Relaxed structures from a DFT study of interstitial H near the interface of amorphous La2O3 on amorphous SiO2

They can include metastable forms and reference structures, such as a clean host or a free molecule. Learned potentials proposed many of the starting structures, and made any amorphous part.

A periodic cell (HLa36O124Si35, net moment 1 μB), relaxed in r2SCAN:
196
Lattice="11 0 0 0 11 0 0 0 26.0342" pbc="T T T"
Si 1.353 3.892 0.086
O 4.588 5.765 0.077
La 4.878 10.446 0.076
O 5.757 8.094 0.285
O 0.91 8.187 0.379
La 1.318 0.861 0.469
O 7.387 10.856 0.575
O 9.951 0.447 0.818
La 8.695 2.984 0.797
O 2.72 3.346 0.849
O 0.102 3.293 0.921
La 10.306 6.423 0.954
O 2.99 10.435 1.089
La 2.781 7.012 1.413
O 6.064 3.23 1.55
O 8.741 4.976 2.201
La 7.246 8.984 2.424
O 5.36 10.549 2.438
O 0.855 6.071 2.647
O 9.527 8.327 2.652
La 6.407 5.303 2.792
O 1.268 0.931 2.907
O 8.575 2.009 2.86
O 4.057 5.721 2.974
La 10.049 0.046 3.287
La 2.674 3.818 3.328
La 6.334 1.508 3.447
O 2.63 8.284 3.376
La 3.094 10.595 3.482
O 6.387 7.491 3.962
O 3.991 2.206 4.18
La 9.609 3.913 4.26
La 0.193 7.58 4.286
O 7.9 10.309 4.33
O 6.927 3.965 4.516
O 1.009 3.631 4.916
O 10.115 1.657 5.028
La 3.996 7.243 4.985
O 0.4 9.92 5.001
O 10.052 5.75 5.635
O 3.613 5.018 5.702
O 6.228 1.321 5.806
La 1.205 1.507 5.824
O 3.216 10.28 5.887
La 7.496 8.529 5.984
La 5.301 3.478 6.169
O 1.799 7.407 6.159
La 8.438 1.014 6.452
La 1.48 5.121 6.816
O 5.349 8.114 6.832
La 1.335 9.495 7.074
O 9.258 8.07 7.407
O 8.76 3.14 7.484
La 4.914 10.601 7.532
O 7.386 10.246 7.606
O 10.594 0.361 7.697
O 1.513 2.799 7.704
La 8.885 5.711 7.821
O 6.372 5.01 7.936
O 5.029 2.084 8.247
O 10.934 5.145 8.639
O 2.74 10.948 8.571
La 4.926 6.679 8.836
O 2.872 5.605 8.933
La 10.494 2.678 9.119
La 9.326 9.796 9.075
La 7.012 3.008 9.199
La 3.075 2.383 9.415
O 4.788 9.028 9.724
O 8.699 1.338 9.946
O 8.606 4.486 10.095
O 0.327 8.979 10.254
La 1.177 5.741 10.493
La 2.587 9.855 10.615
O 1.173 3.427 10.716
O 5.835 6.451 11.113
O 2.759 1.038 11.267
O 8.485 9.825 11.324
O 6.477 2.58 11.481
La 6.355 8.748 11.47
O 4.025 3.759 11.6
O 2.796 7.437 11.597
La 7.992 5.327 12.04
La 8.282 1.043 12.16
H 2.273 7.896 12.287
Si 5.321 3.198 12.41
O 5.812 10.863 12.408
La 10.218 8.729 12.476
O 10.678 6.263 12.646
O 10.882 1.424 12.745
La 1.973 2.533 12.72
La 4.27 6.026 12.894
O 1.561 9.456 12.957
O 8.771 3.341 13.18
O 5.949 4.442 13.237
O 1.904 4.995 13.223
O 8.148 7.607 13.275
O 4.671 2.075 13.441
Si 5.05 0.496 13.659
O 5.658 7.74 13.816
Si 0.544 5.607 13.854
O 9.651 10.54 13.977
O 3.632 10.802 14.043
Si 10.655 0.76 14.211
Si 2.177 10.116 14.28
Si 7.114 7.751 14.521
Si 9.415 3.434 14.642
O 10.694 4.465 14.648
O 1.159 0.312 14.797
O 6.14 0.485 14.877
O 0.953 6.779 14.959
O 9.989 1.974 15.134
O 2.444 8.918 15.357
O 7.334 9.131 15.362
O 3.532 6.385 15.462
O 7.41 6.538 15.59
O 8.259 4.014 15.659
Si 2.212 7.381 15.768
Si 6.727 10.476 15.992
O 5.636 4.766 16.202
Si 7.253 5.106 16.313
Si 4.239 5.432 16.637
O 7.864 0.252 16.845
O 5.465 10.126 16.948
O 3.11 4.32 16.986
O 2.093 7.379 17.386
O 0.996 2.861 17.75
O 7.636 5.141 17.91
O 4.472 6.416 17.903
Si 8.318 1.115 18.119
O 9.927 1.312 18.155
O 7.596 2.564 18.192
Si 2.392 3.53 18.203
Si 3.323 7.435 18.455
Si 5.207 9.855 18.507
O 3.926 8.901 18.649
O 3.437 2.386 18.654
Si 10.778 2.541 18.778
O 9.784 3.822 18.912
Si 8.16 3.936 18.863
O 6.563 9.174 19.118
O 4.865 0.239 19.281
O 1.95 4.518 19.42
O 7.903 0.388 19.495
Si 3.79 1.311 19.808
O 2.813 6.927 19.874
Si 7.623 9.93 20.089
O 0.387 2.172 20.245
O 2.451 0.538 20.285
O 9.058 9.204 20.309
O 7.638 4.075 20.393
Si 2.489 5.516 20.57
O 4.42 2.167 21.035
Si 1.124 1.005 21.107
O 3.845 4.822 21.104
O 0.072 10.796 21.213
O 0.338 8.197 21.263
Si 10.275 9.408 21.384
O 6.811 10.118 21.465
O 1.479 5.905 21.786
Si 4.412 3.54 21.886
Si 7.469 3.822 21.978
Si 1.337 7.457 22.305
O 2.866 8.061 22.299
O 5.895 3.889 22.374
O 1.658 1.549 22.538
O 8.002 2.355 22.465
O 8.182 4.992 22.82
O 9.563 9.415 22.824
Si 6.291 10.084 22.957
O 3.52 3.338 23.226
O 4.742 9.671 23.177
Si 3.866 8.337 23.519
O 6.361 0.559 23.619
Si 2.466 2.194 23.791
O 0.82 7.734 23.807
O 7.169 9.027 23.802
Si 7.56 1.655 23.876
O 4.904 7.159 23.873
Si 8.752 8.698 23.997
O 8.989 7.122 24.054
Si 8.329 5.65 24.292
O 8.8 0.838 24.55
O 1.361 2.988 24.697
O 3.37 1.325 24.809
O 0.959 10.316 24.757
O 7.012 2.729 24.917
O 3.031 8.629 24.892
O 6.878 5.915 25.013
Si 1.322 8.802 24.993
O 9.241 4.874 25.324
Si 5.553 6.809 25.349
O 9.168 9.303 25.436
La 4.873 3.484 25.713
Si 8.824 10.847 25.885
O 1.368 5.471 25.956

A periodic cell (HLa36O124Si35, net moment 1 μB), relaxed in r2SCAN:
196
Lattice="11 0 0 0 11 0 0 0 26.0342" pbc="T T T"
O 4.585 5.745 0.049
Si 1.353 3.879 0.063
La 4.881 10.43 0.084
O 5.742 8.08 0.27
O 0.934 8.17 0.379
La 1.326 0.859 0.468
O 7.398 10.831 0.581
O 9.965 0.416 0.815
La 8.698 2.965 0.773
O 2.723 3.332 0.822
O 0.107 3.29 0.912
La 10.311 6.404 0.926
O 2.993 10.443 1.097
La 2.795 6.969 1.404
O 6.108 3.206 1.522
O 8.75 4.952 2.187
La 7.25 8.934 2.412
O 5.368 10.514 2.444
O 0.878 6.051 2.618
O 9.517 8.258 2.592
O 8.607 2.006 2.844
La 6.432 5.246 2.8
O 1.317 0.978 2.923
O 4.067 5.651 2.962
La 10.064 0.041 3.293
La 2.667 3.738 3.31
La 6.374 1.455 3.445
O 2.703 8.251 3.381
La 3.083 10.575 3.496
O 6.402 7.448 3.978
O 4.13 2.251 4.114
La 9.619 3.865 4.235
La 0.187 7.559 4.236
O 7.907 10.278 4.304
O 6.987 3.955 4.551
O 1.005 3.591 4.918
O 0.404 9.86 4.884
La 4.016 7.125 4.958
O 10.091 1.614 5.054
O 10.08 5.712 5.632
O 3.587 4.933 5.712
O 6.259 1.288 5.828
La 1.202 1.46 5.897
O 3.023 10.689 5.934
La 7.461 8.577 5.992
La 5.305 3.414 6.146
O 1.822 7.346 6.094
La 8.472 1.002 6.53
La 1.411 5.111 6.742
O 5.273 8.188 6.804
La 1.235 9.389 7.082
O 9.26 8.07 7.38
O 8.762 3.147 7.529
La 4.836 10.614 7.557
O 10.602 0.226 7.698
O 7.371 10.241 7.655
O 1.515 2.831 7.784
La 8.838 5.702 7.766
O 6.302 4.982 8.009
O 4.954 2.072 8.289
O 10.897 5.251 8.6
O 2.731 10.145 8.604
La 4.966 6.786 8.887
O 2.915 5.585 9.053
La 9.274 9.708 9.135
La 10.542 2.808 9.204
La 7.019 2.974 9.21
La 3.174 3.079 9.437
O 5.011 9.067 9.807
O 8.8 1.371 9.974
O 8.596 4.474 10.113
La 1.024 6.12 10.444
O 0.055 8.53 10.433
O 1.105 3.726 10.776
La 2.935 10.05 10.801
O 2.671 1.345 10.953
O 5.848 6.499 11.173
O 8.463 9.885 11.415
O 6.483 2.482 11.524
La 6.37 8.781 11.615
O 4.109 3.839 11.658
O 2.838 7.563 11.678
La 8.009 5.367 12.052
La 8.453 1.147 12.183
H 2.303 8.035 12.348
O 4.964 10.613 12.344
Si 5.38 3.192 12.457
La 1.952 2.65 12.639
La 10.205 8.756 12.597
O 10.685 6.274 12.679
O 10.972 1.426 12.917
La 4.274 6.037 12.916
O 1.563 9.622 13.028
O 8.839 3.401 13.207
O 6.03 4.433 13.259
O 1.939 5.033 13.329
O 8.159 7.595 13.342
O 4.659 2.082 13.444
Si 4.793 0.467 13.68
Si 0.553 5.637 13.896
O 5.671 7.718 13.916
O 9.48 10.675 13.999
O 3.368 0.141 14.388
Si 10.583 0.778 14.368
Si 2.057 10.175 14.453
O 6.123 0.278 14.622
Si 7.131 7.729 14.599
Si 9.423 3.492 14.697
O 10.696 4.522 14.723
O 0.927 6.844 14.978
O 0.898 0.128 15.113
O 9.953 2.039 15.232
O 2.492 8.909 15.383
O 7.384 9.099 15.445
O 3.517 6.381 15.477
O 8.234 4.022 15.69
O 7.436 6.536 15.667
Si 2.21 7.383 15.792
Si 6.716 10.479 15.911
O 5.623 4.765 16.208
Si 7.234 5.103 16.359
Si 4.224 5.427 16.646
O 7.806 0.374 16.71
O 5.457 10.202 16.898
O 3.098 4.316 16.989
O 2.078 7.357 17.408
O 0.973 2.876 17.747
O 4.47 6.409 17.91
Si 8.286 1.133 18.045
O 7.606 5.142 17.953
O 9.896 1.321 18.112
O 7.562 2.573 18.193
Si 2.372 3.535 18.207
Si 3.325 7.436 18.456
Si 5.197 9.874 18.451
O 3.917 8.914 18.578
O 3.411 2.388 18.659
Si 10.754 2.532 18.764
O 9.76 3.81 18.926
Si 8.138 3.927 18.885
O 6.534 9.157 19.068
O 4.854 0.241 19.251
O 7.877 0.342 19.385
O 1.943 4.535 19.418
Si 3.778 1.303 19.797
O 2.845 6.938 19.889
Si 7.606 9.908 20.035
O 0.371 2.146 20.222
O 2.445 0.52 20.273
O 9.044 9.19 20.275
O 7.61 4.058 20.408
Si 2.502 5.52 20.571
O 4.415 2.15 21.028
Si 1.113 0.985 21.089
O 3.851 4.808 21.096
O 0.063 10.772 21.183
O 0.319 8.174 21.252
Si 10.259 9.39 21.355
O 6.813 10.12 21.421
O 1.49 5.904 21.787
Si 4.403 3.522 21.883
Si 7.456 3.8 21.99
Si 1.33 7.457 22.301
O 2.851 8.075 22.289
O 5.883 3.856 22.394
O 1.643 1.527 22.522
O 8.01 2.336 22.46
O 8.171 4.978 22.813
O 9.551 9.408 22.797
Si 6.296 10.068 22.918
O 4.746 9.662 23.136
O 3.497 3.323 23.213
Si 3.864 8.34 23.501
O 6.376 0.533 23.598
Si 2.453 2.171 23.776
O 0.817 7.736 23.805
O 7.167 8.999 23.76
Si 7.567 1.63 23.868
O 4.894 7.153 23.854
O 8.998 7.108 24.03
Si 8.75 8.683 23.972
Si 8.327 5.643 24.279
O 8.806 0.825 24.555
O 1.346 2.959 24.684
O 3.365 1.305 24.792
O 0.954 10.31 24.765
O 7.011 2.706 24.901
O 3.039 8.64 24.879
O 6.88 5.918 24.998
Si 1.329 8.798 24.994
O 9.236 4.862 25.309
Si 5.545 6.799 25.328
O 9.164 9.284 25.413
La 4.881 3.463 25.704
O 1.374 5.456 25.921
Si 8.832 10.824 25.884

A periodic cell (HLa36O124Si35, charge +1), relaxed in r2SCAN:
196
Lattice="11 0 0 0 11 0 0 0 26.0342" pbc="T T T"
La 4.909 10.448 0.031
Si 1.357 3.883 0.06
O 4.577 5.767 0.053
O 5.754 8.092 0.273
O 0.936 8.186 0.349
La 1.341 0.853 0.452
O 7.419 10.831 0.57
O 9.979 0.434 0.809
La 8.71 2.968 0.753
O 2.738 3.347 0.809
O 0.121 3.298 0.931
La 10.32 6.428 0.87
O 3.021 10.432 1.068
La 2.796 7.018 1.369
O 6.085 3.248 1.538
O 8.759 4.989 2.157
La 7.261 8.982 2.422
O 5.392 10.571 2.422
O 0.882 6.08 2.576
O 9.532 8.341 2.595
O 8.605 2.037 2.848
La 6.45 5.293 2.787
O 1.325 0.947 2.942
O 4.087 5.721 2.959
La 10.06 0.053 3.277
La 2.717 3.818 3.257
La 6.361 1.523 3.427
O 2.663 8.286 3.375
La 3.154 10.594 3.438
O 6.396 7.49 4
O 4.069 2.264 4.134
La 9.678 3.924 4.15
La 0.221 7.601 4.192
O 7.91 10.32 4.327
O 6.987 3.997 4.554
O 1.037 3.688 4.848
O 10.152 1.69 5.034
La 4.007 7.168 4.95
O 0.309 9.877 4.957
O 10.059 5.777 5.615
La 1.295 1.541 5.722
O 3.61 4.996 5.728
O 6.223 1.316 5.819
O 3.05 10.678 5.895
La 7.41 8.546 6.018
O 1.806 7.398 6.119
La 5.319 3.465 6.165
La 8.464 0.993 6.421
La 1.419 5.148 6.738
O 5.264 8.2 6.82
La 1.331 9.495 7.059
La 4.884 10.697 7.518
O 8.72 3.047 7.6
O 7.375 10.313 7.626
O 1.567 2.799 7.697
La 8.792 5.559 7.729
O 10.554 0.204 7.792
O 8.758 7.872 7.78
O 6.272 4.97 8.017
O 4.99 2.08 8.313
O 10.894 5.146 8.573
O 2.806 10.245 8.613
La 4.936 6.783 8.886
La 10.594 2.655 9.115
O 2.904 5.572 9.052
La 9.227 9.764 9.155
La 7.024 2.949 9.284
La 3.173 3.063 9.418
O 5.066 9.05 9.836
O 8.831 1.361 10.074
O 8.5 4.604 10.129
La 0.968 6.04 10.432
O 10.894 8.373 10.457
O 1.08 3.647 10.736
La 3.01 10.073 10.804
O 2.695 1.343 10.957
O 5.951 6.527 11.145
O 8.43 9.793 11.41
O 6.5 2.457 11.595
O 4.129 3.832 11.634
O 2.843 7.546 11.601
La 6.33 8.79 11.705
La 8.011 5.302 12.155
La 8.451 1.101 12.254
H 2.311 8.021 12.273
O 4.959 10.633 12.37
Si 5.365 3.179 12.479
La 1.928 2.631 12.629
La 10.214 8.709 12.63
O 10.62 6.211 12.694
La 4.256 6.028 12.88
O 10.989 1.37 12.961
O 1.582 9.6 12.993
O 8.845 3.332 13.247
O 1.927 5.04 13.239
O 6 4.431 13.281
O 8.137 7.577 13.344
O 4.618 2.09 13.467
Si 4.778 0.479 13.714
Si 0.547 5.592 13.877
O 5.653 7.677 13.927
O 9.475 10.627 14.012
O 3.354 0.122 14.403
Si 10.592 0.714 14.404
Si 2.067 10.121 14.438
O 6.122 0.292 14.634
Si 7.116 7.705 14.614
Si 9.456 3.432 14.731
O 10.761 4.425 14.703
O 0.928 6.795 14.954
O 0.887 0.019 15.136
O 9.961 1.974 15.269
O 2.534 8.832 15.316
O 3.519 6.301 15.443
O 7.351 9.09 15.433
O 8.283 4.022 15.704
O 7.439 6.514 15.67
Si 2.226 7.32 15.763
Si 6.71 10.477 15.923
O 5.649 4.721 16.21
Si 7.253 5.08 16.373
Si 4.242 5.376 16.634
O 7.816 0.354 16.716
O 5.447 10.214 16.902
O 3.118 4.267 16.987
O 2.093 7.322 17.374
O 0.974 2.857 17.746
O 4.482 6.386 17.875
O 7.621 5.132 17.962
Si 8.29 1.119 18.055
O 9.899 1.303 18.125
O 7.569 2.562 18.191
Si 2.38 3.5 18.208
Si 3.337 7.408 18.429
Si 5.197 9.857 18.453
O 3.922 8.888 18.552
O 3.409 2.346 18.663
Si 10.76 2.515 18.772
O 9.765 3.792 18.94
Si 8.144 3.912 18.895
O 6.543 9.14 19.048
O 4.855 0.208 19.279
O 7.871 0.331 19.393
O 1.958 4.508 19.414
Si 3.778 1.275 19.813
O 2.856 6.915 19.863
Si 7.613 9.885 20.023
O 0.386 2.135 20.226
O 2.447 0.492 20.295
O 9.055 9.175 20.255
O 7.6 4.048 20.411
Si 2.515 5.504 20.558
O 4.412 2.136 21.038
Si 1.114 0.97 21.097
O 3.867 4.8 21.089
O 0.341 8.171 21.226
O 0.054 10.768 21.192
Si 10.267 9.374 21.338
O 6.821 10.075 21.413
O 1.505 5.898 21.773
Si 4.403 3.512 21.883
Si 7.452 3.802 21.993
Si 1.348 7.453 22.276
O 2.874 8.063 22.272
O 5.881 3.837 22.413
O 1.641 1.519 22.53
O 8.025 2.349 22.47
O 8.153 4.995 22.811
O 9.556 9.37 22.781
Si 6.313 10.054 22.91
O 4.761 9.66 23.145
O 3.488 3.329 23.212
Si 3.88 8.332 23.488
O 6.397 0.524 23.583
Si 2.454 2.17 23.774
O 0.828 7.745 23.778
O 7.179 8.998 23.775
Si 7.579 1.626 23.863
O 4.916 7.154 23.853
Si 8.762 8.676 23.974
O 9.003 7.1 24.077
Si 8.322 5.635 24.283
O 8.826 0.829 24.548
O 1.342 2.946 24.694
O 0.974 10.324 24.746
O 3.376 1.311 24.791
O 7.011 2.682 24.916
O 3.046 8.633 24.863
O 6.879 5.899 25.023
Si 1.339 8.807 24.96
O 9.242 4.839 25.295
Si 5.554 6.808 25.334
O 9.196 9.292 25.404
La 4.891 3.493 25.674
O 1.373 5.46 25.906
Si 8.854 10.828 25.872

A periodic cell (HLa36O124Si35, charge -1), relaxed in r2SCAN:
196
Lattice="11 0 0 0 11 0 0 0 26.0342" pbc="T T T"
Si 1.353 3.899 0.066
La 4.901 10.436 0.094
O 5.695 8.084 0.256
O 0.93 8.198 0.353
La 1.333 0.876 0.483
O 7.405 10.822 0.568
O 9.97 0.423 0.805
La 8.707 2.987 0.775
O 2.716 3.345 0.828
O 0.103 3.305 0.905
La 10.317 6.434 0.92
O 3.011 10.464 1.098
La 2.81 7.011 1.389
O 6.103 3.25 1.52
O 8.779 4.964 2.184
O 5.383 10.532 2.44
La 7.255 8.958 2.467
O 0.911 6.078 2.587
O 9.519 8.248 2.554
O 8.61 2.031 2.835
La 6.463 5.296 2.793
O 1.29 0.925 2.917
O 4.1 5.699 2.903
La 10.061 0.024 3.293
La 2.714 3.788 3.349
La 6.366 1.508 3.437
O 2.748 8.279 3.384
La 3.124 10.619 3.51
O 6.408 7.459 4.011
O 4.064 2.14 4.055
La 9.626 3.886 4.241
La 0.205 7.541 4.232
O 7.919 10.248 4.332
O 6.97 4.022 4.54
O 0.993 3.625 4.902
O 0.338 9.806 4.894
O 10.102 1.62 5.034
La 4.03 7.119 4.951
O 3.599 4.875 5.571
O 9.994 5.787 5.625
O 6.351 1.412 5.755
La 1.209 1.472 5.859
O 2.982 10.693 6.001
O 1.834 7.314 6.07
La 7.449 8.523 6.072
La 5.357 3.46 6.214
La 8.488 0.99 6.517
La 1.475 5.089 6.809
O 5.287 8.178 6.813
La 1.33 9.376 7.09
O 8.794 3.089 7.569
O 7.402 10.27 7.637
O 10.625 0.107 7.704
La 4.889 10.526 7.726
O 1.477 2.762 7.767
La 8.838 5.591 7.809
O 8.905 7.911 7.795
O 6.332 4.896 8.025
O 5.038 2 8.288
O 10.957 5.27 8.654
O 2.829 9.84 8.681
O 2.957 5.329 8.786
La 4.909 6.777 9.014
La 9.338 9.777 9.196
La 10.565 2.842 9.283
La 7.04 2.925 9.281
La 3.184 2.932 9.403
O 5.284 9.197 9.764
O 8.851 1.315 10.05
O 8.642 4.439 10.134
La 1.251 6.105 10.508
O 0.218 8.531 10.492
O 1.185 3.67 10.765
O 2.643 1.174 10.879
O 3.466 7.197 10.869
La 2.885 9.756 10.912
O 6.334 6.59 10.985
O 8.583 9.769 11.439
O 6.493 2.464 11.58
O 4.103 3.818 11.562
La 6.434 8.81 11.659
La 8.046 5.335 12.129
La 8.481 1.079 12.261
Si 5.351 3.223 12.437
O 4.879 10.528 12.461
La 1.982 2.495 12.591
O 10.582 6.104 12.639
H 1.854 7.461 12.721
La 10.466 8.664 12.682
La 4.098 6.149 12.793
O 10.878 1.566 13.021
O 1.557 10.107 13.009
O 5.931 4.515 13.203
O 8.69 3.31 13.281
O 1.891 4.884 13.341
O 4.616 2.084 13.407
O 8.229 7.587 13.382
Si 4.792 0.482 13.734
O 5.693 7.66 13.849
Si 0.505 5.54 13.861
O 9.604 10.614 14.045
Si 10.579 0.822 14.449
Si 2.056 10.346 14.505
O 3.46 0.168 14.612
O 6.186 0.365 14.611
Si 7.138 7.717 14.575
Si 9.339 3.449 14.74
O 10.625 4.444 14.712
O 0.789 6.73 15.01
O 0.944 0.324 15.223
O 9.818 1.999 15.329
O 2.272 8.93 15.282
O 3.435 6.432 15.394
O 7.327 9.117 15.398
O 8.17 4.046 15.723
O 7.399 6.571 15.705
Si 2.087 7.39 15.697
Si 6.721 10.508 15.893
O 5.557 4.802 16.168
Si 7.164 5.13 16.363
Si 4.155 5.486 16.561
O 7.827 0.34 16.737
O 3.034 4.377 16.941
O 5.443 10.265 16.867
O 2.022 7.411 17.331
O 0.926 2.931 17.747
O 4.419 6.478 17.816
O 7.508 5.154 17.968
Si 8.275 1.145 18.053
O 9.88 1.343 18.157
O 7.534 2.579 18.173
Si 2.34 3.583 18.164
Si 3.271 7.494 18.369
Si 5.16 9.923 18.412
O 3.871 8.971 18.509
O 3.381 2.424 18.589
Si 10.718 2.584 18.773
Si 8.08 3.941 18.873
O 9.706 3.851 18.916
O 6.492 9.202 19.042
O 4.814 0.282 19.229
O 7.842 0.381 19.404
O 1.952 4.567 19.403
Si 3.74 1.359 19.75
O 2.821 6.99 19.816
Si 7.569 9.933 20.018
O 2.404 0.586 20.238
O 0.341 2.222 20.237
O 9.013 9.217 20.245
O 7.559 4.051 20.401
Si 2.503 5.582 20.53
O 4.372 2.224 20.971
Si 1.081 1.038 21.075
O 3.855 4.89 21.086
O 0.024 10.826 21.145
O 0.307 8.232 21.218
Si 10.232 9.435 21.32
O 6.783 10.118 21.41
O 1.481 5.964 21.739
Si 4.371 3.576 21.858
Si 7.425 3.811 21.987
Si 1.318 7.511 22.265
O 2.841 8.124 22.254
O 5.853 3.864 22.397
O 1.618 1.542 22.517
O 7.997 2.357 22.46
O 8.144 4.994 22.798
O 9.525 9.446 22.763
Si 6.282 10.095 22.912
O 4.729 9.704 23.126
O 3.449 3.364 23.172
Si 3.851 8.376 23.474
O 6.37 0.56 23.585
Si 2.437 2.199 23.764
O 4.891 7.193 23.808
O 0.803 7.782 23.769
O 7.155 9.034 23.759
Si 7.562 1.651 23.87
Si 8.741 8.709 23.944
O 8.981 7.133 23.972
Si 8.311 5.673 24.259
O 8.801 0.839 24.549
O 1.335 2.978 24.684
O 3.37 1.345 24.768
O 0.959 10.347 24.751
O 7.006 2.722 24.905
O 3.026 8.659 24.852
O 6.867 5.957 24.977
Si 1.321 8.831 24.971
O 9.22 4.9 25.293
Si 5.516 6.818 25.29
O 9.18 9.299 25.38
La 4.865 3.474 25.709
O 1.372 5.473 25.907
Si 8.839 10.831 25.874
O 4.538 5.755 26

A periodic cell (HLa36O124Si35, charge -1), relaxed in r2SCAN:
196
Lattice="11 0 0 0 11 0 0 0 26.0342" pbc="T T T"
Si 1.339 3.877 0.077
La 4.887 10.418 0.078
O 5.702 8.062 0.271
O 0.919 8.188 0.351
La 1.308 0.84 0.488
O 7.388 10.801 0.582
O 9.952 0.408 0.816
La 8.694 2.975 0.783
O 2.707 3.329 0.834
O 0.097 3.262 0.915
La 10.296 6.44 0.939
O 2.994 10.424 1.074
La 2.785 7.002 1.397
O 6.083 3.248 1.537
O 8.753 4.956 2.185
O 5.363 10.512 2.42
La 7.211 8.942 2.485
O 0.868 6.065 2.607
O 9.499 8.27 2.59
O 8.575 2.002 2.83
La 6.439 5.29 2.817
O 1.221 0.826 2.921
O 4.082 5.71 2.895
La 2.704 3.789 3.333
La 9.997 10.982 3.298
La 6.317 1.507 3.428
O 2.668 8.257 3.399
La 3.128 10.596 3.482
O 3.995 2.086 3.993
O 6.363 7.45 4.037
La 9.62 3.857 4.216
La 0.167 7.521 4.27
O 7.844 10.241 4.354
O 6.938 3.985 4.543
O 0.977 3.562 4.866
O 10.043 1.603 5.038
La 3.975 7.135 4.969
O 0.193 9.791 5.017
O 3.575 4.865 5.525
O 9.981 5.754 5.585
O 6.234 1.392 5.744
La 1.169 1.401 5.8
O 2.954 10.557 5.901
La 7.384 8.498 6.101
La 5.323 3.479 6.237
O 1.799 7.303 6.15
La 8.375 0.982 6.478
La 1.471 5.001 6.777
O 5.207 8.151 6.84
La 1.249 9.383 7.109
O 8.689 3.067 7.577
O 7.327 10.25 7.635
O 1.486 2.657 7.702
La 4.801 10.525 7.69
O 10.518 0.274 7.784
La 8.803 5.58 7.772
O 8.918 7.919 7.772
O 6.279 4.964 7.968
O 5.043 2.009 8.295
O 10.904 5.081 8.554
O 2.666 10.274 8.603
O 2.933 5.127 8.727
La 4.739 6.704 9.015
La 10.518 2.63 9.141
La 9.266 9.821 9.188
La 6.98 3.018 9.308
La 3.124 2.738 9.416
O 5.002 9.136 9.744
O 8.693 1.375 10.075
O 8.528 4.652 10.099
La 1.101 5.839 10.435
O 0.155 8.752 10.421
O 1.117 3.497 10.704
O 2.979 7.105 10.764
La 2.62 9.658 10.794
O 6.003 6.577 11.048
O 2.731 1.116 11.104
O 8.48 9.817 11.414
O 4.046 3.871 11.528
O 6.554 2.84 11.637
La 6.259 8.894 11.645
La 7.901 5.346 12.126
La 8.286 1.112 12.284
H 4.056 8.756 12.404
O 5.877 0.105 12.498
Si 5.292 3.416 12.467
La 2.008 2.543 12.635
O 10.638 6.293 12.601
La 10.238 8.776 12.621
La 4.114 6.356 12.722
O 10.898 1.54 12.855
O 1.481 9.647 13.01
O 1.899 5.096 13.152
O 8.756 3.401 13.284
O 5.798 4.708 13.282
O 8.2 7.586 13.371
O 4.653 2.27 13.484
Si 5.03 0.69 13.716
Si 0.543 5.683 13.801
O 5.709 7.678 13.929
O 3.577 0.039 14.061
O 9.624 10.686 14.061
Si 10.669 0.872 14.317
Si 2.176 10.244 14.315
Si 7.152 7.775 14.598
Si 9.448 3.539 14.718
O 10.722 4.574 14.673
O 1.14 0.383 14.933
O 0.959 6.913 14.865
O 6.066 0.627 14.982
O 10.018 2.094 15.248
O 2.512 9.005 15.332
O 7.331 9.248 15.297
O 3.505 6.432 15.424
O 8.305 4.145 15.736
Si 2.222 7.467 15.713
O 7.481 6.68 15.779
Si 6.706 10.546 15.995
O 5.671 4.854 16.226
Si 7.276 5.209 16.397
Si 4.241 5.496 16.585
O 7.861 0.289 16.854
O 3.134 4.36 16.961
O 5.472 10.122 16.96
O 2.069 7.458 17.335
O 0.996 2.905 17.735
O 4.446 6.485 17.858
O 7.622 5.188 18.003
Si 8.327 1.148 18.12
O 9.936 1.34 18.166
O 7.607 2.597 18.192
Si 2.412 3.554 18.163
Si 3.29 7.486 18.416
Si 5.199 9.874 18.515
O 3.437 2.384 18.595
O 3.901 8.943 18.663
Si 10.789 2.574 18.773
O 9.791 3.849 18.93
Si 8.165 3.953 18.894
O 6.548 9.192 19.142
O 4.874 0.267 19.282
O 1.991 4.514 19.41
O 7.905 0.414 19.491
Si 3.783 1.338 19.777
O 2.775 6.949 19.825
Si 7.622 9.958 20.085
O 0.401 2.198 20.237
O 2.449 0.556 20.259
O 9.055 9.222 20.286
O 7.636 4.046 20.421
Si 2.497 5.541 20.546
O 4.389 2.221 20.996
Si 1.126 1.018 21.09
O 3.859 4.883 21.115
O 0.331 8.211 21.236
O 0.068 10.811 21.186
Si 10.27 9.424 21.362
O 6.839 10.167 21.473
O 1.468 5.917 21.752
Si 4.391 3.572 21.881
Si 7.453 3.795 22
Si 1.329 7.467 22.277
O 2.858 8.065 22.26
O 5.878 3.875 22.389
O 1.657 1.538 22.527
O 7.984 2.326 22.476
O 8.173 4.965 22.827
O 9.555 9.422 22.801
Si 6.285 10.092 22.95
O 4.734 9.675 23.119
O 3.484 3.354 23.205
Si 3.863 8.344 23.477
O 6.337 0.552 23.644
Si 2.455 2.192 23.784
O 4.914 7.175 23.818
O 0.814 7.744 23.778
O 7.161 9.028 23.789
Si 7.547 1.637 23.893
O 8.974 7.116 23.998
Si 8.746 8.694 23.97
Si 8.316 5.652 24.286
O 8.783 0.814 24.561
O 1.339 2.971 24.687
O 0.962 10.323 24.735
O 3.375 1.332 24.793
O 3.032 8.633 24.849
O 7.007 2.723 24.92
O 6.866 5.923 25
Si 1.325 8.808 24.968
O 9.232 4.888 25.32
Si 5.52 6.796 25.308
O 9.177 9.278 25.41
La 4.856 3.466 25.724
O 1.347 5.454 25.935
Si 8.821 10.81 25.891
O 4.522 5.745 26.005
